Formula & Symmetry & System & Functional & Remark & Result \\
\hline
wurtzite aluminum nitride & - & substitutional titanium impurity at the aluminum site (Ti_{Al}), q = +1 & hybrid DFT (HSE06) & - & Ti–N distance to the 3 nearest N neighbors 1.91 angstrom; k_stretch(Ti–N) for the 3 nearest N atoms 13.4 eV/Å²; interatomic distance r(Ti–N) to the 4th closest N atom 1.92 angstrom; k_stretch(Ti–N) for the 4th nearest N 11.6 eV/Å² \\
cubic boron nitride & F-43m & substitutional titanium impurity at the boron site (Ti_{B}), q = +1 & hybrid DFT (HSE06) & from a small supercell, whose images affect the defect strongly & Ti–N distance to the 4 nearest N neighbors 1.80 angstrom; k_stretch(Ti–N) for the 4 nearest N atoms 27.6 eV/Å² \\